First-principles data

formula; system; method; minimum Zn–Zn distance within the cluster [Å]; closest contact with a surface Rh atom [Å]; Bader net charge on the supported cluster (positive = electron-deficient) [e]; cluster-projected net spin moment, Hirshfeld scheme [μB]; cluster–support adhesion energy, E_adh (gas-phase cluster fixed in the adsorbed geometry as reference, positive for binding) [eV]
3-atom Zn nucleus on a Rh(111) substrate; most stable horizontal arrangement; DFT-PBEsol; 2.67; 2.52; 0.77; 0.0; 5.74